DFT results

At the PET-OMat-S (machine-learned potential) level, Lu2AuCu in Pmc2_1 shows a bulk modulus B_0 of 87 GPa.